Calculated properties

| formula | case | theory | remark | result |
|---|---|---|---|---|
| P_Se point defect in unsupported puckered 2D SnSe | - | r²SCAN+rVV10 | depends on the cell's size; a lower bound, as the guest's own compounds aren't counted; not checked against measurements | formation energy when neutral (Sn-rich, with P from black P) 1.03 eV; formation energy when neutral (Se-rich, with P from black P) 1.68 eV |
| an isolated pair of neutral Na atoms | lowest electronic state found, relative to the separate atoms | scalar-relativistic LDA | not checked against measurements | interaction energy (2.4 Å apart) -0.592 eV; interaction energy (2.6 Å apart) -0.771 eV |